Simulation summary

1. GaIn5P6 in P31m: PBEsol lowest zone-center optical phonon frequency (negative if imaginary) 52.88 cm^-1
2. SiSn in P6_3mc, -1.5% biaxial strain parallel to (0001), zero out-of-plane strain: GFN1-xTB (tight binding) lowest zone-center optical phonon frequency (negative if imaginary) 16.31 cm^-1
3. cadmium sulfide in R3m: r2SCAN lowest zone-center optical phonon frequency (negative if imaginary) 38.56 cm^-1, average electronic part of the relative permittivity 5.433, orientationally averaged refractive index in the long-wavelength limit 2.331 [experiment: CdS (P63mc): electronic permittivity 5.32; CdS (wurtzite, P63mc): refractive index 2.529]
4. SnZn3Mg3O8 in C2/m: rigid-ion Morse (force field) lowest zone-center optical phonon frequency (negative if imaginary) 74.90 cm^-1
5. HfZrMoCu in F-43m: PBEsol lowest zone-center optical phonon frequency (negative if imaginary) 150.6 cm^-1, electron-phonon coupling constant λ 0.372, electron mean free path (EMFP) at 300 K 5.818 nm
6. K2H2S in I4/mmm: PET-OMAD-S (machine-learned potential) lowest zone-center optical phonon frequency (negative if imaginary) -151.9 cm^-1
7. Al3N2As in I-4m2, at the lattice parameters of Al3N2P: r2SCAN lowest zone-center optical phonon frequency (negative if imaginary) 144.2 cm^-1
8. TiSb2Rh9 in P-3m1: PBEsol lowest zone-center optical phonon frequency (negative if imaginary) 83.48 cm^-1
9. sodium peroxide in P6_3/mmc: AM05 lowest zone-center optical phonon frequency (negative if imaginary) 91.23 cm^-1, average electronic part of the relative permittivity 2.633, orientationally averaged refractive index in the long-wavelength limit 1.623, linear birefringence (e-ray index minus o-ray index) 0.165
10. NbNiCo4 in F-43m: PBEsol lowest zone-center optical phonon frequency (negative if imaginary) 79.15 cm^-1
11. wurtzite beryllium sulfide, ε_biax = +1% in the (0001) plane: PBEsol lowest zone-center optical phonon frequency (negative if imaginary) 162.3 cm^-1, mean phonon thermal conductivity κph at a temperature of 300 K 125.1 W/(m K), κ_lat ⊥ c at 300 K 126.5 W/(m K), c-axis component of the lattice thermal conductivity tensor at 300 K 122.2 W/(m K), Tr(κL)/3 at 300 K with zero isotopic mass variance 133.7 W/(m K)
12. rhombohedral graphite (carbon), [1-100], [11-20] shear strain component = +2.25%: GFN1-xTB (tight binding) lowest zone-center optical phonon frequency (negative if imaginary) 763.8 cm^-1
13. Co2TaMg in P4/mmm: MACE-MPA-0 (machine-learned potential) lowest zone-center optical phonon frequency (negative if imaginary) 125.8 cm^-1
14. Ge2N2O in I4/mmm: PET-OMAD-S (machine-learned potential) lowest zone-center optical phonon frequency (negative if imaginary) 119.3 cm^-1
15. CuSr2 in Fm-3m: rev-vdW-DF2 lowest zone-center optical phonon frequency (negative if imaginary) 103.1 cm^-1
16. ZrNb2N in P4/nmm: r2SCAN lowest zone-center optical phonon frequency (negative if imaginary) 84.57 cm^-1